Q: What does r2SCAN on HSE06 geometries give for S on O's site next to Zr on Hf's site in monoclinic HfO2 [P21/c] (charge -1, spin 1/2, on the O site with 3 Hf at a mean 2.08 Å, about C1 symmetry, nucleus: Hf with 7 O at 2.05 to 2.27 Å, 3.16 Å from the atom with the most spin) (remark: hardly checked against measurements for such a metal; the isotropic part lacks core polarization)?
A: The ¹⁷⁷Hf isotropic hyperfine parameter a_iso is -21.4 MHz and the dipolar ¹⁷⁷Hf hyperfine coupling constant T (A∥ = a_iso + 2T) is 3.43 MHz.